DFT results

InGaZnO$_4$ with an amorphous structure, O atom (bonded to 1 In, 1 Ga and 1 Zn; 3.63 Å from the defect) at interstitial H (charge -1; as H on metal; nearest metals Zn at 1.7 Å, Ga at 1.8 Å, Zn at 2.7 Å, Ga at 2.9 Å and Zn at 3.0 Å) | LAK on r2SCAN geometries (remark: such values missed their lab check; a learned potential made the glass; usually not the lowest form at this charge; the sign means little, as η is near 1) | oxygen-17 quadrupolar coupling C_Q: -5.05 MHz